Simulation summary

Crystal; Space group; Case; Theory; Transition level above valence band (+1/-1) [eV]; Transition level below conduction band (+1/-1) [eV]
AlAgP2S6; Fdd2; sulfur-site chlorine, Wyckoff position 16b at (0.03, 0.27, 0.66); r²SCAN with HSE06 band edges; 1.52; 1.64